With DD-PBE0 on HSE06 geometries, we obtain for the point defect Mo_{Al} in 2H-AlN (charge +1, spin 1, about C3v symmetry, nucleus: Al with 4 N at 1.87 to 1.91 Å, 3.18 Å from the atom with the most spin, mean of 6 alike) a ²⁷Al CQ of 3.66 MHz and an integrated spin magnetization in the atom's Voronoi volume of 0.009 electrons.